Simulation summary

With r2SCAN+rVV10, we obtain for InBi$_3$ [P$\bar{3}$m1, trigonal] a shear modulus of 4 GPa and a Young's modulus of 12 GPa.
Calculations on PON [Cc] with G₀W₀@r2SCAN yield a calculated least direct gap by G0W0 with spin-orbit coupling of 8.70 eV and a calculated excess of the least direct gap over the band gap by G0W0 with spin-orbit coupling of 0.60 eV.
Calculations on La$_3$Al$_2$O$_7$ [I4/mmm, tetragonal] with r2SCAN+rVV10 yield a shear modulus of 110 GPa and a Young's modulus of 277 GPa.
Calculations on TiGa$_3$ [I4/mmm, tetragonal] with r²SCAN yield a root-mean-square Fermi velocity of 6.46 10⁵ m/s, a plasma frequency along a of 4.72 eV, a plasma frequency along b of 4.72 eV and a plasma frequency along c of 3.07 eV.